Computed values

transition-state theory on ωB97M-V//r²SCAN+rVV10 predicts that the reaction BCl3(g) + H* → BCl2* + HCl(g) (exchange with a surface group; the two bonds swap partners) at a surface Si atom at a step's edge on H-covered Si(001)-2×1 with unrebonded SB steps (4.73 nm² cell) (remark: not checked against measurements) has a lg(r/s⁻¹) per free surface site, gas → TS, 1 Torr, 400 °C of -12.4, a lg(r/s⁻¹) per free surface site, gas → TS, 1 Torr, 600 °C of -9.1, a lg(r/s⁻¹) per free surface site, gas → TS, 1 Torr, 800 °C of -6.9, a lg(r/s⁻¹) per free surface site, gas → TS, 1 Torr, 1000 °C of -5.4, a log10 of the surface reaction rate constant in s⁻¹, starting from the adsorbed state, at 400 °C of -4.4 and a log10 of the surface reaction rate constant in s⁻¹, starting from the adsorbed state, at 600 °C of -0.6.

transition-state theory on HSE06-D3(BJ)//r²SCAN+rVV10 with a CCSD(T) cluster correction gives the etch step (*O)2SiF2 + CHF3(g) → (*O)SiF3 + *OCHF2 (CHF3 breaking the Si-O back bond) on α-quartz SiO2(0001) with 9.7 geminal silanols per nm² (1.44 nm² cell) (remark: r2SCAN+rVV10 missed its lab check on barriers) a common logarithm of the rate in s⁻¹ per empty site for crossing the barrier from the gas at 1 Torr and 25 °C of -50.6, a common logarithm of the rate in s⁻¹ per empty site for crossing the barrier from the gas at 1 Torr and 250 °C of -28.8, a common logarithm of the rate in s⁻¹ per empty site for crossing the barrier from the gas at 1 Torr and 600 °C of -17.0, a log10 k (k in s⁻¹, reaction from the adsorbed state, 25 °C) of -44.5, a log10 k (k in s⁻¹, reaction from the adsorbed state, 250 °C) of -21.1 and a log10 k (k in s⁻¹, reaction from the adsorbed state, 600 °C) of -8.6.

transition-state theory on RPBE//r²SCAN+rVV10 predicts that the reaction GeH4(g) → GeH3* + H* (dissociative adsorption; GeH3 goes to the Ge atom and H to the Si atom) at the two atoms of one dimer (bare Si and bare Ge) on clean (001) surface of silicon with 2×1 periodicity (2.36 nm² cell) (remark: r2SCAN+rVV10 missed its lab check on barriers) has a lg(r/s⁻¹) per free surface site, gas → TS, 1 Torr, 400 °C of -0.4, a lg(r/s⁻¹) per free surface site, gas → TS, 1 Torr, 600 °C of 0.4, a lg(r/s⁻¹) per free surface site, gas → TS, 1 Torr, 800 °C of 1.0 and a lg(r/s⁻¹) per free surface site, gas → TS, 1 Torr, 1000 °C of 1.4.

transition-state theory on rev-vdW-DF2//r²SCAN+rVV10 predicts that the etch step (*N)2(*NH)SiF + HF(g) → (*N)2SiF2···*NH2 (HF adding across the Si-N back bond (to *NH)) on β-Si3N4(0001) slab capped with 6.0 OH/nm² and 6.0 NH/nm² (1.50 nm² cell) (remark: r2SCAN+rVV10 missed its lab check on barriers; the surface is metastable, as it has a lower form) has a common logarithm of the rate in s⁻¹ per empty site for crossing the barrier from the gas at 1 Torr and 25 °C of -10.5, a common logarithm of the rate in s⁻¹ per empty site for crossing the barrier from the gas at 1 Torr and 250 °C of -5.0, a common logarithm of the rate in s⁻¹ per empty site for crossing the barrier from the gas at 1 Torr and 600 °C of -2.0, a log10 k (k in s⁻¹, reaction from the adsorbed state, 25 °C) of -6.4, a log10 k (k in s⁻¹, reaction from the adsorbed state, 250 °C) of 1.6 and a log10 k (k in s⁻¹, reaction from the adsorbed state, 600 °C) of 5.7.

transition-state theory on HSE06-D3(BJ)//r²SCAN+rVV10 with a ωB97M-V cluster correction gives the reaction SiH3CH3(g) → SiH2CH3* + H* (dissociative adsorption) at the two atoms of one dimer (bare Ge and bare Ge) on otherwise Cl-saturated Ge(001)(2×1) (2.56 nm² cell) (remark: r2SCAN+rVV10 missed its lab check on barriers) a lg(r/s⁻¹) per free surface site, gas → TS, 1 Torr, 300 °C of 1.6, a lg(r/s⁻¹) per free surface site, gas → TS, 1 Torr, 400 °C of 1.6, a lg(r/s⁻¹) per free surface site, gas → TS, 1 Torr, 500 °C of 1.7, a log10 of the surface reaction rate constant in s⁻¹, starting from the adsorbed state, at 300 °C of 4.4, a log10 of the surface reaction rate constant in s⁻¹, starting from the adsorbed state, at 400 °C of 5.6 and a log10 of the surface reaction rate constant in s⁻¹, starting from the adsorbed state, at 500 °C of 6.6.

transition-state theory on r²SCAN+rVV10 predicts that the reaction NH2(g) + H* → NH3(g) (abstraction by a radical) at a surface C atom at a step's edge on H-covered 4H-SiC(0001) with bilayer steps (2.62 nm² cell) (remark: this method missed its lab check on barriers) has a lg(r/s⁻¹) per free surface site, gas → TS, 1 Torr, 1100 °C of 3.5, a lg(r/s⁻¹) per free surface site, gas → TS, 1 Torr, 1350 °C of 3.6 and a lg(r/s⁻¹) per free surface site, gas → TS, 1 Torr, 1600 °C of 3.7.